With B2GP-PLYP-D3(BJ)//ωB97X-D3(BJ), we obtain for the gas-phase dissociative ionization e⁻ + iPr → C3H6⁺ + H + 2 e⁻ (parent molecule: isopropyl radical) (remark: not checked against measurements) a thermodynamic threshold energy at 0 K of 11.01 eV.

With DFT (PBEsol), we obtain for SrAg₂Ge₂ (strontium silver germanide) (I4/mmm) (remark: not checked against measurements) a specific Sharvin conductance, (001) plane of 0.607 ×10¹⁵ S/m², a specific Sharvin conductance, (100) plane of 0.445 ×10¹⁵ S/m², a specific Sharvin conductance, (110) plane of 0.449 ×10¹⁵ S/m², a specific Sharvin conductance, (101) plane of 0.479 ×10¹⁵ S/m², a specific Sharvin conductance, (111) plane of 0.463 ×10¹⁵ S/m² and a ⟨G/A⟩ in the ballistic limit, averaged over all plane normals of 0.508 ×10¹⁵ S/m².

Calculations on surface-hydroxylated m-ZrO₂(1̄11) having 4.5 bridging hydroxyls (OH) per nm² and then taking up 3.0 HF/nm² (1.33 nm² surface cell) with r2SCAN+rVV10 (remark: a rebuilt layer, which a real surface needn't reach) yield a vacuum level shift relative to the unmodified surface, referenced to the electrostatic potential deep in the slab of 0.56 eV.

Calculations on the reaction Co(tmeda)Cl* → CoCl* + tmeda* on Co/Si-terminated CoSi(100) (tmeda: tetramethylethylenediamine) with rev-vdW-DF2 (remark: this method missed its lab check; the barrier may be far too high, as the path may not begin at the reactant's lowest pose; DFT didn't follow the whole path) yield an ETS − EIS, with the adsorbed reactant as initial state of 0.85 eV.

Calculations on a vacuum-separated HfO₂ (101) slab containing 8 cation planes and constructed from the non-centrosymmetric orthorhombic structure (space group Pca2_1) (polar axis [001], O → N on the + face and O → F on the − face, 1 each per 36 Å²) with HSE06 on r2SCAN+rVV10 geometries (remark: not checked against measurements; the k-mesh can miss a band edge) yield an ionization potential (IP) on the positive-polarization side of 7.05 eV, an ionization potential (IP) of the negative polar face of 7.78 eV, a P+ surface electron affinity of 2.16 eV, an E_vac − E_CBM at the negative polar face of 2.89 eV and a calculated band gap Eg (counting any surface states) of 4.89 eV.

With r2SCAN meta-GGA, we obtain for interstitially incorporated hydrogen in a W(001)/Hf₀.₅Zr₀.₅O₂ (orthorhombic)/W(001) trilayer (distance to the outermost electrode plane 1.4 Å, interface 1, sheet density 7.5×10¹³ cm⁻²) (remark: one site in one model; only its sign was checked against measurements) a shift in electron barrier height (positive if the EWF increases) of 0.00 eV.

Calculations on an O atom (bonded to 1 In, 2 Ga and 1 Zn at 1.92 to 2.08 Å) in amorphous-phase InGaZnO₄ (sample 6, generated by quenching, no defect introduced) with LAK on r2SCAN geometries (remark: such values missed their lab check; a learned potential made the glass) yield a NQCC C_Q for ¹⁷O of 1.10 MHz.

Calculations on D022 Al₃Ta with rev-vdW-DF2 (remark: not checked against measurements) yield a free energy of formation at 200 °C from harmonic phonons of -0.278 eV atom⁻¹, a free energy of formation at 300 °C from harmonic phonons of -0.271 eV atom⁻¹ and a free energy of formation at 400 °C from harmonic phonons of -0.263 eV atom⁻¹.

Calculations on the surface reaction CH₃CH₂CH₂CH₃(ads) → CH₃CH₂CH₂CH₂(ads) + H(ads) on C49-TiSi₂(021) with Si termination (lattice parameters a < c < b) with harmonic transition-state theory on RPBE//rev-vdW-DF2 yield a log10 kb (s⁻¹ per site, unit coverages) at 300 °C of -4.1 and a log10 of the reactive sticking probability at 300 °C of -22.2.

With scalar-relativistic r2SCAN, we obtain for the C + Cu system (two neutral atoms in free space) (lowest-energy state found, separate α and β spatial orbitals) a net number of unpaired electrons at 0.9 Å of 3, a net number of unpaired electrons at 1 Å of 3, a net number of unpaired electrons at 1.1 Å of 3, a net number of unpaired electrons at 1.2 Å of 3, a net number of unpaired electrons at 1.3 Å of 3 and a net number of unpaired electrons at 1.4 Å of 3.

Calculations on a C atom (in C2H5; bonded to 2 H and C, and to 3 Mo of the surface; one of 2 alike) of the adsorbed product of the step ZnEt* → Zn* + Et* (earlier: ZnEt2 dissociates at its bond to Et) on clean Mo(110) (θ = 0.89 nm⁻²) with r2SCAN ΔSCF on r2SCAN+rVV10 geometries (remark: not checked against measurements; the product may have lower forms) yield a ΔBE (C 1s, adsorbate-free surface WF added) vs. C bonded to 3 H and C in DEZn gas of -1.12 eV, an initial-state part of the C 1s shift (relative to C bonded to 3 H and C in gaseous ZnEt2, after adding the adsorbate-free surface's work function) of 2.42 eV and a final-state (screening) part of the C 1s shift (relative to C bonded to 3 H and C in gaseous ZnEt2, after adding the adsorbate-free surface's work function) of -3.54 eV.

Calculations on a Zn atom (bonded to 4 O; to 3 O without the defect; 3.53 Å from the defect) at an O vacancy holding one H (charge +1; as H on metal; the missing O was bonded to 1 Ga and 3 Zn; nearest metals Zn at 1.7 Å, Zn at 1.9 Å, Zn at 2.2 Å, Ga at 2.9 Å and Zn at 2.9 Å) in amorphous In-Ga-Zn oxide (In:Ga:Zn = 1:3:6) with HSE06 on r2SCAN geometries (remark: such values missed their lab check; a learned potential made the glass) yield a ⁶⁷Zn quadrupolar coupling constant C_Q of 37.1 MHz.

Calculations on ScPtP (scandium platinum phosphide) (Pnma) (r2SCAN-relaxed structure, b < a < c) with HSE06 hybrid DFT (remark: its Fermi surface is small, so slight doping could change this greatly) yield an average carrier speed at the Fermi level of 4.81 ×10⁵ m/s.

Calculations on the gas-phase dissociation MoCpBr → MoCp + Br with B2GP-PLYP-D3(BJ)//ωB97X-D3(BJ) (remark: not checked against measurements) yield a BDE at 0 K of 4.91 eV.

With r2SCAN+rVV10, we obtain for the reaction HfCp(NMe2)3 → C11H22HfN3* + H* (by C-H scission; HfCp(NMe2)3 = (cyclopentadienyl)tris(dimethylamido)hafnium) at a full inhibitor layer of butanal (bound by butanal → C4H7O* + ½ H2; 4.0 per nm²) on clean W(110) (1.48 nm² supercell) (remark: not checked against measurements) a saddle-point energy relative to the isolated reactants of 1.30 eV, an Ea from the adsorbed state of 2.00 eV and a change in transition-state energy due to the inhibitor (inhibited − uninhibited, most favorable site on each) of 4.51 eV.

With ωB97X-D3(BJ), we obtain for gaseous CFCl3 (name: trichlorofluoromethane) a ZPVE of 0.317 eV, a smallest harmonic wavenumber of 249 cm⁻¹ and a max. harmonic vib. freq. of 1119 cm⁻¹.

With DFT (PBEsol), we obtain for interstitial Li (Liᵢ) diffusion in C-type Y₂O₃ (path: the lowest for long-range travel, charge +1) (remark: not checked against measurements) a lowest eigenvalue of the saddle-point elastic dipole tensor relative to the orientation-averaged ground state (positive for lattice expansion) of -3.5 eV, an intermediate principal component of the activation elastic dipole, saddle point minus orientation-averaged ground state (positive if it expands the crystal) of -3.5 eV and a maximum eigenvalue of the elastic dipole difference P_saddle − ⟨Pgs⟩, with ⟨ ⟩ the average over orientations (positive = expansive) of -0.5 eV.

With r2SCAN+rVV10, we obtain for Al,Gd-codoped m-ZrO₂ (P21/c), 3.12% Al and 3.12% Gd per cation site, compensating V_O on 1.56% of O sites (zero pressure, one Zr₃₀AlGdO₆₃ SQS) a density of 5.827 g/cc and an effective IR-active phonon frequency of 344 cm⁻¹.

With r2SCAN meta-GGA, we obtain for a Hf atom (bonded to 5 O at 2.03 to 2.33 Å and 2 W at 3.04 to 3.18 Å; 2.6 Å into the monoclinic HfO2(010) from the electrode's outer plane) in a stack of monoclinic HfO2(010) between W(110) electrodes (remark: one small model of the interface) a topological (Bader) charge of Hf in the ground state of 2.33 e and an electron gain Δn at the core-hole site (bands within ~1 eV of EF) of 0.69.

With HSE06 hybrid DFT, we obtain for H_i point defect near the interface of a-Al₂O₃ on a-In₃GaZn₂O₈ (site in a-Al₂O₃ at 0.2 Å from interface no. 2, bound to 1 O in the +1 state and to 1 Ga in the -1 state) (remark: one site in one model; one charge is only metastable; its depth differs with its charge; this method missed its lab check; includes rebonding) a ΔQ (+1/-1) of 16.2 amu^½ Å.

Calculations on HfO₂:Y (monoclinic P21/c, 6.25 cat.% Y, compensating V_O at 1.56% of O sites, dopants sequentially filling adjacent cation planes ⊥ polar-phase c axis) (no external stress, supercell composition Hf₃₀Y₂O₆₃) with DFT (PBEsol) (remark: not checked against measurements) yield a calculated band gap Eg (counting any defect levels) of 3.66 eV.

Calculations on Mg on In's site in bixbyite In2O3 (Ia-3) (C2-symmetric In site, charge -1, no free-carrier scattering) with HSE06 (partly with r2SCAN force constants) + T-matrix and Boltzmann transport (remark: the same calculation in r2SCAN missed its lab check on dopants that give free carriers; the defect's scattering is probably a little low) yield a lattice thermal conductivity at 300 K for a defect concentration of 1 × 10¹⁷ cm⁻³ of 12.8 W/m·K, a kL (300 K, defect conc. 1e18 cm⁻³) of 12.7 W/m·K, a κ_lat(300 K) at a defect concentration of 1×10¹⁹ cm⁻³ of 12.7 W/m·K, a κL at 300 K with 1 × 10²⁰ defects/cm³ of 12.2 W/m·K and a phonon heat conductivity for 1 × 10²¹ defects per cubic centimeter at 300 K of 9.52 W/m·K.

With HSE06 hybrid DFT, we obtain for a Cl dopant on a C site (Cl_C) in β-SiC (3C polytype, charge +2, spin 1/2, about Td symmetry, nucleus: C with 4 Si at 1.82 to 1.92 Å, 1.82 Å from the atom with the most spin, mean of 12 alike) (remark: the cell is far too small for this state) an isotropic ¹³C hyperfine coupling constant of 3.49 MHz, a dipolar part of the ¹³C hyperfine interaction, (A∥ − A_iso)/2 of -0.26 MHz, a net spin within the atom's Voronoi cell of 0.003 electrons and an integrated p spin density inside the atomic PAW sphere of -0.003 electrons.

Calculations on the reaction O-Hf(NEtMe)3* + AcOH → O-Hf(NEtMe)2(OAc)* + HNEtMe (co-reactant's ligand exchange; following O-H* + Hf(NEtMe)4 → O-Hf(NEtMe)3* + HNEtMe; the grafted Hf is bonded to one O and one OH of the surface) on α-cristobalite SiO₂(101) with 4.9 Q3 silanols (single Si-OH) per nm² (1.63 nm² surface cell) with r2SCAN+rVV10 (remark: other bonds change too) yield a zero-point vibrational energy (ZPVE) correction to the reaction energy between separated reactants and separated products of 0.07 eV.

With r2SCAN+rVV10, we obtain for an antipolar Pbca Hf₀.₅Zr₀.₅O₂ (011) slab in vacuum (3 cation layers) (orientation given in the axes of a 10.0 × 5.2 × 5.1 Å cell, Hf planes alternating with Zr planes, both faces clean) (remark: not checked against measurements; the film left that phase as it relaxed, and what it became depends on the search; the k-mesh can miss a band edge) an IE (higher-E_vac face) of 7.02 eV, an ionisation energy on the lower-vacuum-level side of 6.39 eV, a higher-vacuum-level-side electron affinity of 3.15 eV, an electron affinity χ at the face with the lower vacuum level of 2.52 eV and a calculated band gap Eg (counting any surface states) of 3.87 eV.

With ωB97M(2)//PBE0-D3(BJ), we obtain for the gas-phase reaction RuF3 + SiH4 → RuHF2 + SiH3F (remark: not checked against measurements; the reactants first form a complex; oxidative addition wasn't searched) an enthalpy of activation at 298 K (one step, relative to separated reactants) of -33.4 kJ/mol.

With rev-vdW-DF2//r2SCAN+rVV10, we obtain for ZrCl4 adsorbed on fluorinated α-Al2O3(0001), with 15.3 bridging F per nm² (coverage 0.73 per nm², intact) (remark: not checked against measurements) an adsorption energy, defined as E(adsorbate/surface) − E(surface) − E(free adsorbate) of -0.30 eV.

Calculations on the GeFI + I⁻ channel of DEA to gaseous GeFI₂ with PBE0-D3(BJ)//ωB97X-D3(BJ) (remark: not checked against measurements) yield a thermodynamic threshold energy at 0 K of -1.96 eV.

Calculations on Nb₂Se (niobium selenide) (C2/m) (r2SCAN-relaxed structure, b < c < a) with r2SCAN+SOC + Boltzmann transport with a constant mean free path (remark: the same calculation in r2SCAN missed its lab check) yield an ordinary Hall effect (OHE) coefficient averaged over orientations at 295 K (weak field, negative for electrons) of -6.60 ×10⁻¹⁰ m³/C.

Calculations on Mo-site Sn paired with a neighbouring S vacancy in free-standing ML 2H-MoS₂ with HSE06 hybrid DFT (remark: a charge is only barely stable; such values missed their lab check) yield a transition level ε(−/2−) measured from the VBM of 2.20 eV, a transition level ε(−/2−) measured down from the CBM of 0.03 eV and an absolute (-1/-2) transition level (vacuum level = 0) of -4.18 eV.

With PBEsol on rescaled r2SCAN geometries, we obtain for (001) cleavage of NiSi (nickel silicide) (Pnma) (MnP-type, b < a < c, cleaved between atomic layers 0.93 Å apart, both faces Si-terminated) (remark: not checked against measurements) a Griffith work of fracture after relaxation in a 1×1 in-plane cell (both fracture surfaces together) of 4.29 J/m^2, an unrelaxed work of separation (both surfaces combined) of 4.53 J/m^2 and an ideal cleavage strength (rigid separation, estimated at the opening where the r2SCAN stress peaks) of 30.9 GPa.

With non-spin-polarized r2SCAN+rVV10//rev-vdW-DF2, we obtain for CH₃N(C)CH₃* → CH₃N(C)CH₂* + H* on Ru(0001) (remark: the same calculation in rev-vdW-DF2 missed its lab check; these minima needn't be the lowest) an ETS − E_min, with min the local minimum just before the transition state of 0.831 eV and a reverse activation energy relative to the adjacent product-side local minimum of 0.598 eV.